SrAg5Te4 (space group Immm)
functional: r²SCAN+rVV10
minimum silver–tellurium bond distance d_min: 2.78 angstrom
minimum strontium–tellurium bond distance d_min: 3.28 angstrom

triclinic C₁₈H₉F₄N₃O₄ (space group P1̄)
functional: r²SCAN+rVV10
minimum carbon–hydrogen bond distance d_min: 1.07 angstrom
first-neighbor distance r(N–N): 1.13 angstrom
first-neighbor distance r(C–C): 1.21 angstrom
minimum carbon–oxygen bond distance d_min: 1.21 angstrom
minimum carbon–fluorine bond distance d_min: 1.33 angstrom
minimum carbon–nitrogen bond distance d_min: 1.39 angstrom

monoclinic SrCuScSe₃ (space group P2₁/m)
functional: r²SCAN
minimum copper–selenium bond distance d_min: 2.45 angstrom
minimum scandium–selenium bond distance d_min: 2.68 angstrom
minimum strontium–selenium bond distance d_min: 3.11 angstrom

tetragonal ordered Hf₀.₂Ti₀.₈Fe (space group P4/mmm)
functional: r²SCAN
minimum titanium–iron bond distance d_min: 2.55 angstrom
minimum hafnium–iron bond distance d_min: 2.66 angstrom

orthorhombic Y₂Au₃Ge (space group Pmm2)
functional: r²SCAN
minimum gold–germanium bond distance d_min: 2.55 angstrom
first-neighbor distance r(Au–Au): 2.71 angstrom
minimum yttrium–gold bond distance d_min: 3.08 angstrom

orthorhombic Ti₃AlO (space group Cmcm)
functional: r²SCAN
minimum titanium–oxygen bond distance d_min: 2.07 angstrom
minimum titanium–aluminum bond distance d_min: 2.68 angstrom

tetragonal Ni₁₄GeAs (space group P4/mmm)
functional: r²SCAN
first-neighbor distance r(Ni–Ni): 2.46 angstrom
minimum nickel–arsenic bond distance d_min: 2.49 angstrom
minimum nickel–germanium bond distance d_min: 2.49 angstrom

Rb2Ni2ZrSe4 (space group P-1)
functional: r²SCAN
minimum nickel–selenium bond distance d_min: 2.38 angstrom
minimum zirconium–selenium bond distance d_min: 2.71 angstrom
minimum rubidium–selenium bond distance d_min: 3.34 angstrom

tetragonal TmTi₂Ga₄ (space group I4/mmm)
functional: r²SCAN
first-neighbor distance r(Ga–Ga): 2.59 angstrom
first-neighbor distance r(Ti–Ti): 2.76 angstrom
minimum thulium–gallium bond distance d_min: 2.86 angstrom

Ti2PdP2 (space group P63/mmc)
functional: r²SCAN
minimum palladium–phosphorus bond distance d_min: 2.22 angstrom
minimum titanium–phosphorus bond distance d_min: 2.53 angstrom

hexagonal PtAgZn₆ (space group P6̄m2)
functional: r²SCAN
first-neighbor distance r(Zn–Zn): 2.71 angstrom
minimum silver–zinc bond distance d_min: 2.72 angstrom
minimum platinum–zinc bond distance d_min: 2.72 angstrom

La6Al3S14 (space group P3)
functional: r²SCAN
minimum aluminum–sulfur bond distance d_min: 2.20 angstrom
minimum lanthanum–sulfur bond distance d_min: 2.88 angstrom